fcc Cu(100) with an ordered adlayer of one O atom per two primitive surface cells, c(2×2) pattern, 13 Å² surface cell
functional: r2SCAN
remark: the layer's order was imposed
mean Cu-O bond length at the interface with the substrate, added-atom bonds only: 1.92 Å